According to r²SCAN+rVV10, Ba3V2O5I2 (I4/mmm) has a maximum local moment m_max of 1.35 μ_B and a spontaneous magnetization of 0.00 T. According to BEEF-vdW, TlCrSe2 (P63/mmc) (remark: the magnetic order is undecided) has a maximum local moment m_max of 3.02 μ_B, a spontaneous magnetization of 0.35 T, an unsigned degree of spin polarisation at E_F of 83 % and a magnetic energy difference ΔE = E_other − E_FM (lowest-energy other order) of 7 meV per magnetic atom. According to DFT-r2SCAN, Ni4Co2GdSi4 (C2/m) has a maximum local moment m_max of 7.03 μ_B, a spontaneous magnetization of 0.00 T, an unsigned degree of spin polarisation at E_F of 0.0 % and a magnetic energy difference ΔE = E_other − E_FM (lowest-energy other order) of -9 meV per magnetic atom. At the PBE+U level, RuCrSr2O6 (Cmc21) shows a maximum local moment m_max of 2.21 μ_B, a spontaneous magnetization of 0.00 T and a magnetic energy difference ΔE = E_other − E_FM (lowest-energy other order) of -250 meV per magnetic atom.